Simulation summary

HSE06 on r2SCAN geometries gives the monoclinic β polymorph of Ga2O3 (C2/m) with Ga-site Se doping (site fraction 4.17%, dopant density 1.6×10²¹/cm³) (periodic array of neutral dopants, site beside 4 O, at the undoped r2SCAN lattice, site symmetry m, no spin-orbit coupling) (remark: not checked against measurements; another form is close in energy, and other methods may prefer it) a selenium character of the conduction band edge of 1.6 % and a conduction band edge spin splitting (minority minus majority) of 0.017 eV.